titanium aluminium carbide 312 (Ti₃AlC₂) (space group P6₃/mmc), under biaxial strain of -3% in the (0001) plane, other dimensions fixed / GGA-PBEsol (remark: doubtful: the average over energy may be far from the value at the Fermi level itself, and can even change the other way) / electronic density of states near the Fermi level (within about 0.4 eV): 0.334 states/eV per atom
V7WCN5 (space group Amm2) / LAK / electronic density of states near the Fermi level (within about 0.4 eV): 0.451 states/eV per atom